vdW-DF3-opt2 run on orthorhombic ordered Rb0.5Li0.5Br(100) slab (space group Immm, no. 71), 4.3 Å film (remark: doubtful: it includes the strain energy of another functional's geometry) finished: E_surf = 0.24 J/m²
r2SCAN+D3(BJ)-ATM run on orthorhombic ZrCa2O4(010) slab (space group Pbam, no. 55), 4.9 Å film finished: E_surf = 1.48 J/m²
r2SCAN+D3(BJ) run on monoclinic GaIn5P6(100) slab (space group C2, no. 5), 18.5 Å film finished: E_surf = 0.88 J/m²
optB88-vdW run on monoclinic Sb2Se3(010) slab (space group P21/m, no. 11), 4.0 Å film (remark: doubtful: it includes the strain energy of another functional's geometry) finished: E_surf = 0.24 J/m²
PBEsol run on hexagonal SnRhLu(10-10) slab (space group P-62m, no. 189), 6.5 Å film finished: E_surf = 1.58 J/m²
r²SCAN run on tetragonal Ru3Ta2La(110) slab (space group P4/mmm, no. 123), 6.6 Å film finished: E_surf = 2.05 J/m²
LDA run on rhombohedral V4C3(11-20) slab (space group R-3m, no. 166), 7.2 Å film (remark: doubtful: it includes the strain energy of another functional's geometry) finished: E_surf = 3.74 J/m²
PBEsol run on monoclinic TaMoTiC3(010) slab (space group C2/m, no. 12), 13.9 Å film finished: E_surf = 3.60 J/m²
MACE-MPA-0 (machine-learned potential) run on rhombohedral Cu2AgNi(11-20) slab (space group R3m, no. 160), 7.9 Å film finished: E_surf = 1.18 J/m²
r2SCAN+SOC run on Mo3Pt2N (space group P4132), (001) surface, 8.5 Å film (remark: doubtful: it includes the strain energy of another functional's geometry) finished: E_surf = 2.84 J/m²
EAM (force field) run on cubic AlCuPtTi(110) slab (space group F-43m, no. 216), 10.8 Å film finished: E_surf = 1.54 J/m²
r2SCAN+D3(BJ)-ATM run on trigonal Mg2BaP2O8(10-11) slab (space group P-3, no. 147), 12.0 Å film (remark: doubtful: it includes the strain energy of another functional's geometry) finished: E_surf = 0.57 J/m²
vdW-DF2 run on SrAg2GeSi (space group I4mm), (100) surface, 8.7 Å film (remark: doubtful: it includes the strain energy of another functional's geometry) finished: E_surf = 0.72 J/m²
r²SCAN run on ilmenite SnZnO3(0001) slab, 14.0 Å film finished: E_surf = 0.56 J/m²
TM run on hexagonal Pd5Pt(11-20) slab (space group P-6m2, no. 187), 8.2 Å film (remark: doubtful: it includes the strain energy of another functional's geometry) finished: E_surf = 2.23 J/m²
HSE06 run on C54 Al2Ru(001) slab, 6.6 Å film (remark: doubtful: it includes the strain energy of another functional's geometry) finished: E_surf = 2.20 J/m²
BLYP run on tetragonal Nb5S2(110) slab (space group I4/mmm, no. 139), 7.1 Å film (remark: doubtful: it includes the strain energy of another functional's geometry) finished: E_surf = 1.07 J/m²
HSE06 run on hexagonal AgSrP(11-20) slab (space group P63/mmc, no. 194), 6.5 Å film finished: E_surf = 0.96 J/m²
vdW-DF3-opt2 run on monoclinic ZnRh2Y2(100) slab (space group C2/c, no. 15), 9.5 Å film (remark: doubtful: it includes the strain energy of another functional's geometry) finished: E_surf = 1.51 J/m²
r²SCAN run on tetragonal MgLiBN2(100) slab (space group I-4m2, no. 119), 7.6 Å film finished: E_surf = 0.77 J/m²
rev-vdW-DF2 run on Hf4MoPd (space group P4/mmm), (101) surface, 9.4 Å film (remark: doubtful: it includes the strain energy of another functional's geometry) finished: E_surf = 2.33 J/m²
r²SCAN run on orthorhombic TaGaO4(010) slab (space group Pna21, no. 33), 13.9 Å film finished: E_surf = 1.80 J/m²
PBEsol run on cubic PtLi2H6(111) slab (space group Fm-3m, no. 225), 7.6 Å film finished: E_surf = 0.19 J/m²
MACE-MPA-0 (machine-learned potential) run on hexagonal CuCo5(11-20) slab (space group P-6m2, no. 187), 3.7 Å film finished: E_surf = 2.44 J/m²
HISS+SOC run on trigonal In4PAsSb2(11-20) slab (space group P3m1, no. 156), 11.0 Å film (remark: doubtful: it includes the strain energy of another functional's geometry) finished: E_surf = 0.41 J/m²
HSE06 run on SrNiSiN (space group P4/nmm), (100) surface, 7.5 Å film (remark: doubtful: it includes the strain energy of another functional's geometry) finished: E_surf = 1.22 J/m²
MACE-MPA-0 (machine-learned potential) run on Co2CuAl2 (space group I4/mmm), (110) surface, 4.0 Å film finished: E_surf = 1.59 J/m²
HSE06 run on tetragonal AgLi2AsS4(100) slab (space group I-42m, no. 121), 13.9 Å film finished: E_surf = 0.45 J/m²
PBEsol run on tetragonal VNbB(100) slab (space group I4/mmm, no. 139), 6.6 Å film finished: E_surf = 3.52 J/m²
N12 run on rhombohedral MoZr2HfC4(11-20) slab (space group R3m, no. 160), 8.1 Å film (remark: doubtful: it includes the strain energy of another functional's geometry) finished: E_surf = 3.16 J/m²
BEEF-vdW run on TaV2 (space group P63/mmc), (10-10) surface, 8.7 Å film (remark: doubtful: it includes the strain energy of another functional's geometry) finished: E_surf = 2.87 J/m²
r2SCAN+rVV10 run on monoclinic Nb5Ta6(100) slab (space group C2/m, no. 12), 11.7 Å film (remark: doubtful: it includes the strain energy of another functional's geometry) finished: E_surf = 2.97 J/m²